Simulation summary

CdSnHg2Se4 (010) in Pmn2_1, film thickness 15.0 Å by HSE12s (remark: doubtful: the k-mesh, or the interpolation on it, may be too coarse) => electron affinity χ 3.43 eV
NaAlP2Se6, Al(Na) (q = 0) in a sheet, supercell of 40 atoms by DFT (PBEsol) => electron affinity χ 4.19 eV
Y2Se3 in R-3c, (10-11) surface, 5.9 Å film by r2SCAN meta-GGA => electron affinity χ 3.63 eV
Pb4SSe2Te (001) in C2/m, film thickness 7.1 Å by HSE06@PBE (remark: doubtful: the cell's symmetry or starting geometry may have kept it from a lower structure) => electron affinity χ 4.69 eV
SrPtH4 (001) in Immm, film thickness 10.5 Å by HSEsol => electron affinity χ 3.97 eV
BaPdO3 in C2/m, (010) surface, 8.4 Å film by HISS => electron affinity χ 3.46 eV
RbGaP (010) in C2/m, film thickness 5.9 Å by DFT (PBEsol) => electron affinity χ 2.49 eV
Be2Zn3SSe4 (100) in I-4m2, film thickness 5.7 Å by HSE06 hybrid DFT => electron affinity χ 3.64 eV